[r²SCAN] HNa2O4P [P2_1], -1% axial strain in the [010] direction: distance from Na to its farthest first-shell neighbor = 2.781 angstrom
[PBEsol+D3(BJ)] InAl2N3 [I-4m2]: lowest zone-center optical phonon frequency (negative if imaginary) = 151.5 1/cm